## SrCaAg (C2/m, no. 12)
DFT-PBEsol results
volume: 33.6 A^3/atom

## MnPdNi3 (Cm)
DFT-PBEsol results
volume: 11.4 A^3/atom